Simulation summary

Crystal, Symmetry, Case, Method, Remark, Result
RuBiAs, P21/c, "(010) surface, 6.4 Å film", r2SCAN+SOC, doubtful: it includes the strain energy of another functional's geometry, surface energy per unit area 0.91 J/m2
TiAgCu₄, "F4̄3m, cubic", "neutral silver antisite on the copper site, 24-atom cell", v2-sregTM, -, electronic DOS in a window of about ±0.4 eV centered on the Fermi energy 0.598 states/eV per atom
LiCa₂Y₃S₆, "C2/m, monoclinic", -, DFT-PBEsol, -, formation energy -2.10 eV per atom
Pt₂GeBi (010), "Pbcm, orthorhombic", 10.9 Å film, DFT-PBEsol, -, mean NN distance 2.588 angstrom; distance between the top and bottom atomic planes of the slab 9.808 angstrom; shortest nearest-neighbor distance 2.476 angstrom
GeSi8C, Cm, -, DFT-PBEsol, -, volume per atom 18.3 Å³ per atom
Ag₂SiTe₃, "Cmc2₁, orthorhombic", -, DFT (r2SCAN), -, hole eff. mass (directional harmonic avg.) 0.514 mₑ
rock-salt lead monotelluride, -, "molybdenum dopant on a lead site, 1 in 16", optB88-vdW+U, "doubtful: the moment doesn't fit the electron count, so bands are partly filled on this k-mesh", total magnetic moment per cell 3.799 Bohr magnetons; maximum atom-resolved spin moment 2.878 Bohr magnetons
Hf4Ni3P8, P-4m2, "Zr substituting for Hf (10-fold site), 25% Zr", hybrid DFT (HSE06), -, electronic DOS in a window of about ±0.4 eV centered on the Fermi energy 0.243 states/eV per atom
stannic selenide, "R3̄m, rhombohedral", "2D sheet, 2 layers", HSE06+D3, -, mean NN distance 2.699 angstrom; z_max − z_min of the atomic positions 9.637 angstrom; mean interlayer distance 6.511 angstrom
LaAuAs, P63/mmc, "(11-20) surface, 4.4 Å film", vdW-DF, -, E_vac − E_F 3.53 eV
CuZnAs (112̄0), "P6₃mc, hexagonal", 6.2 Å film, DFT (r2SCAN), -, E_vac − E_F 5.08 eV
Ba₂Au₃ (112̄0), "R3̄m, rhombohedral", 11.9 Å film, DFT (r2SCAN), -, surface energy per unit area 0.61 J/m2